Simulation summary

- orthorhombic FeNi5Pd in Imm2, #44: SevenNet-0 (machine-learned potential) G_VRH 63.35 GPa, Young's modulus E in the Hill approximation 172.3 GPa, ν_H 0.360, polycrystalline longitudinal elastic wave velocity v_l 5.563 km/s, shear sound speed (polycrystalline) 2.601 km/s, Debye temperature from elastic constants 385.7 K
- orthorhombic FeNi4Pt3 in Pmm2, #25: MACE-MPA-0 (machine-learned potential) G_VRH 80.04 GPa, Young's modulus E in the Hill approximation 213.6 GPa, ν_H 0.334, polycrystalline longitudinal elastic wave velocity v_l 4.807 km/s, shear sound speed (polycrystalline) 2.398 km/s, Debye temperature from elastic constants 340.1 K
- tetragonal Ag2Al3CoMo2 in P4mm, #99: DFT-HSE06 (remark: doubtful: the run may have ended in a false, metastable or unconverged electronic or spin state) G_VRH 59.18 GPa, Young's modulus E in the Hill approximation 153.5 GPa, C11 204.0 GPa, C12 159.8 GPa, C13 75.51 GPa, C33 154.2 GPa
- monoclinic BiGaSe2 in C2/c, #15: MACE-MPA-0 (machine-learned potential) G_VRH 12.08 GPa, Young's modulus E in the Hill approximation 33.84 GPa, highest zone-center phonon frequency of the computed cell 203.8 cm^-1, ν_H 0.400, polycrystalline longitudinal elastic wave velocity v_l 3.250 km/s, shear sound speed (polycrystalline) 1.325 km/s
- Hg4ZnS4Se in R3m: Stillinger-Weber (force field) G_VRH 25.95 GPa, Young's modulus E in the Hill approximation 69.26 GPa, C11 108.0 GPa, C12 52.63 GPa, C13 48.93 GPa, C33 111.5 GPa
- rhombohedral ordered CdSe0.5Te0.5 in R3m, #160, keeping the Hg2SeTe lattice: PET-OMat-S (machine-learned potential) G_VRH 14.62 GPa, Young's modulus E in the Hill approximation 38.42 GPa, C11 56.96 GPa, C12 23.97 GPa, C13 21.40 GPa, C33 61.94 GPa
- rhombohedral CdMg4Se2Te3 in R3m, #160: PET-OMat-S (machine-learned potential) G_VRH 12.96 GPa, Young's modulus E in the Hill approximation 34.84 GPa, C11 57.55 GPa, C12 28.75 GPa, C13 24.24 GPa, C33 66.70 GPa
- tetragonal Ca2CoCu2O2S2 in I4/mmm, #139: MACE-MPA-0 (machine-learned potential) (remark: doubtful: it relaxed to a cell whose proportions differ from the given one's by over 8%) G_VRH 44.25 GPa, Young's modulus E in the Hill approximation 112.4 GPa, C11 176.4 GPa, C12 69.39 GPa, C13 43.49 GPa, C33 103.5 GPa